Simulation summary

hydrolytic cleavage of the Si-Si bond of SiH₂(OH)-SiF₃ in liquid water (cluster model for Si), extra explicit H2O: 3, medium: pure water, mechanism: associative / PBE0-D3(BJ)/SMD//B3LYP-D4 (remark: this method missed its lab check; in ωB97M-V/SMD it lies below a neighboring minimum, so is no barrier from that side) / G(TS2) − G(separated reactants) for H transfer at 25 °C: 38.4 kJ/mol / Gibbs energy of the third transition state relative to the separated reactants (Si-Si breaks, 25 °C): 52.8 kJ/mol / Gibbs free energy of the fourth transition state (2 H transfers) relative to the separated reactants at 25 °C: 22.9 kJ/mol
Si-N bond breaking by acid hydrolysis (H₃O⁺ in water, Si3N4 cluster model Si(NHSiH₃)₂(NH₂)-NH₂), plus 3 explicit H2O, etchant conc. 1 M, proceeding associatively / LC-ωPBE-D3(BJ)/SMD//B3LYP-D4 (remark: this method missed its lab check; in ωB97M-V/SMD it lies below a neighboring minimum, so is no barrier from that side) / G(TS2) − G(separated reactants) for H transfer at 25 °C: -9.2 kJ/mol
the aqueous cleavage of the Si-O bond of Si(OSiH3)2(SiH3)-OSiH3 (a cluster model of silicon's native oxide) by water, 3 further explicit waters, in pure water, associative path / ωB97M-V/SMD//B3LYP-D4 (remark: this method missed its lab check; in ωB97M-V/SMD it lies below a neighboring minimum, so is no barrier from that side) / G_rel of transition state 2 (H transfer and Si–O bond rupture, 25 °C, zero at the isolated reactants): 73.4 kJ/mol
the aqueous cleavage of the Si-N bond of Si(NH2)3-NHSi(OH)3 (a cluster model of silicon nitride) by F⁻, 3 further explicit waters, etchant at 1 mol/L, associative path / ωB97M-V/SMD//B3LYP-D4 (remark: this method missed its lab check; in ωB97M-V/SMD it lies below a neighboring minimum, so is no barrier from that side) / G(TS2) − G(separated reactants) for H transfer at 25 °C: 39.3 kJ/mol / G(TS4) − G(separated reactants) for H transfer at 25 °C: 34.8 kJ/mol
Si–Br bond cleavage in SiH₃-Br by HF in aqueous solution, plus 3 explicit H2O, etchant conc. 1 M, proceeding associatively / LC-ωPBE-D3(BJ)/SMD//B3LYP-D4 (remark: this method missed its lab check; no saddle was found, so a constrained structure stands in for it) / relative free energy of TS2 at 25 °C (Si-Br cleavage, separated reactants taken as zero): 21.5 kJ/mol
the aqueous cleavage of the Si-O bond of Si(OSiH3)2(OH)-OSiH3 (a cluster model of SiO2) by HF with acetic acid, 3 further explicit waters, etchant at 1 mol/L, its parts already together, associative path / ωB97M-V/SMD//B3LYP-D4 (remark: this method missed its lab check; in ωB97M-V/SMD it lies below a neighboring minimum, so is no barrier from that side) / G(TS2) − G(separated reactants) for H transfer at 25 °C: 41.5 kJ/mol / Gibbs free energy of TS3 (Si-O bond cleavage) relative to the separated reactants at 25 °C: 39.9 kJ/mol
HF/H₃PO₄-induced Si–O scission in Si(OSiH₃)F₂-OSiH₃ (a cluster mimicking SiO₂) in aqueous medium, 3 more waters included explicitly, 1 mol dm⁻³ etchant with its components already associated, proceeds associatively / r²SCAN-D4/SMD//B3LYP-D4 (remark: this method missed its lab check; in ωB97M-V/SMD it lies below a neighboring minimum, so is no barrier from that side) / G(TS2) − G(separated reactants) for H transfer at 25 °C: 27.8 kJ/mol
Ti-O bond breaking by H₂SO₄(aq) in TiO₂ modeled as a Ti(OH)₃-OTi(OH)₃ cluster, 3 more waters included explicitly, 1 mol dm⁻³ etchant with its components already associated, metal first takes up the new ligand / ωB97M-V/C-PCM//B3LYP-D4 (remark: this method missed its lab check; in ωB97M-V/SMD it lies below a neighboring minimum, so is no barrier from that side; includes the metal's uptake of water; the metal may hold too few waters; forms with a further bridge, which can be much lower, were left out) / relative free energy of TS2 at 25 °C (Ti-O cleavage, separated reactants taken as zero): -20.8 kJ/mol
the aqueous cleavage of the Si-O bond of Si(CH3)2F-OSiH3 (a cluster model of a low-k organosilicate) by water, 3 further explicit waters, in pure water, associative path / LC-ωPBE-D3(BJ)/SMD//B3LYP-D4 (remark: this method missed its lab check; in ωB97M-V/SMD it lies below a neighboring minimum, so is no barrier from that side) / G_rel of transition state 2 (H transfer and Si–O bond rupture, 25 °C, zero at the isolated reactants): 88.2 kJ/mol
wet-etch step in which F⁻(aq) cleaves the Si-Si bond of SiH(GeH₃)(SiH₃)-SiH₃ (cluster model of SiGe), plus 3 explicit H2O, etchant conc. 1 M, proceeding associatively / ωB97M-V/SMD//B3LYP-D4 (remark: this method missed its lab check; no saddle was found, so a constrained structure stands in for it) / ΔG‡ of TS2 (Si–Si scission, 25 °C) measured from the separated reactants: 104.6 kJ/mol
aqueous cleavage of the Si-N bond of Si(NH2)3-NHSiH3 (a cluster model of silicon nitride) by water (helped by acetic acid), plus 3 explicit H2O, etchant conc. 1 M, proceeding associatively / LC-ωPBE-D3(BJ)/SMD//B3LYP-D4 (remark: this method missed its lab check; in ωB97M-V/SMD it lies below a neighboring minimum, so is no barrier from that side) / G(TS2) − G(separated reactants) for H transfer at 25 °C: -14.2 kJ/mol
the aqueous cleavage of the Si-N bond of Si(OH)3-NHSiH3 (a cluster model of silicon nitride) by F⁻, 1 further explicit water, etchant at 1 mol/L, associative path / ωB97M-V/SMD//B3LYP-D4 (remark: this method missed its lab check; in ωB97M-V/SMD it lies below a neighboring minimum, so is no barrier from that side; with so few waters the separated reactants lie too high, so the etchant seems too reactive) / G(TS2) − G(separated reactants) for H transfer at 25 °C: 32.2 kJ/mol / TS3 free energy vs. free reactants (H transfer with Si-N bond rupture, 25 °C): 28.7 kJ/mol
Si–Si bond cleavage by aqueous HF₂⁻ at the (100)-like SiF₂-Si edge site of the H-terminated Si10 cage cluster, plus 3 explicit H2O, etchant conc. 1 M, proceeding associatively / LC-ωPBE-D3(BJ)/SMD//B3LYP-D4 (remark: this method missed its lab check; no saddle was found, so a constrained structure stands in for it) / ΔG‡ of TS2 (Si–Si scission, 25 °C) measured from the separated reactants: 71.5 kJ/mol
aqueous-phase scission of the silicon–germanium bond in SiH₃-GeH₃ (a molecular model for SiGe) by the HF₂⁻ ion, plus 3 explicit H2O, etchant conc. 1 M, proceeding associatively / ωB97M-V/SMD//B3LYP-D4 (remark: this method missed its lab check; no saddle was found, so a constrained structure stands in for it) / relative free energy of TS2 at 25 °C (Si-Ge cleavage, separated reactants taken as zero): 67.3 kJ/mol
Si-N bond breaking by acid hydrolysis (H₃O⁺ in water, Si3N4 cluster model Si(OH)₃-NH₂), plus 3 explicit H2O, etchant conc. 1 M, proceeding associatively / DLPNO-CCSD(T)/CBS//B3LYP-D4 plus ωB97M-V/SMD solvation (remark: this method missed its lab check; in ωB97M-V/SMD it lies below a neighboring minimum, so is no barrier from that side) / G(TS2) − G(separated reactants) for H transfer at 25 °C: -0.5 kJ/mol
aqueous Si-C bond breaking with water as the reactant (Si(CH₂SiH₃)₂F-CH₂SiH₃ cluster for SiC or SiCO), extra explicit H2O: 3, medium: pure water, mechanism: associative / r²SCAN-D4/SMD//B3LYP-D4 (remark: this method missed its lab check; in ωB97M-V/SMD it lies below a neighboring minimum, so is no barrier from that side) / G(TS2) − G(separated reactants) for H transfer at 25 °C: 101.5 kJ/mol
cleavage of the Si–N bond of the silicon nitride cluster model Si(NHSiH₃)₂F-NHSiH₃ by HF in aqueous solution, plus 3 explicit H2O, etchant conc. 1 M, proceeding associatively / r²SCAN-D4/SMD//B3LYP-D4 (remark: this method missed its lab check; in ωB97M-V/SMD it lies below a neighboring minimum, so is no barrier from that side) / G(TS2) − G(separated reactants) for H transfer at 25 °C: 14.1 kJ/mol